Simulation summary

Cs2 Cu3 F12 Zr1 (space group R-3m) / DFT-r2SCAN / in-plane electron effective mass m*<sub>ab</sub>: 2.5 m_e
Br6 Cs1 Np1 Sr1 (space group P-31c) / r²SCAN+U / electric field gradient V<sub>zz</sub> at Cs: -0.92 ×10²¹ V/m² / electric field gradient asymmetry η at the cesium nucleus: 0.00 / Cs NQCC (absolute value): 0.076 MHz / highest NQR transition frequency for Cs: 0.016 MHz / electric field gradient V<sub>zz</sub> at Sr: 1.19 ×10²¹ V/m² / electric field gradient asymmetry η at the strontium nucleus: 0.00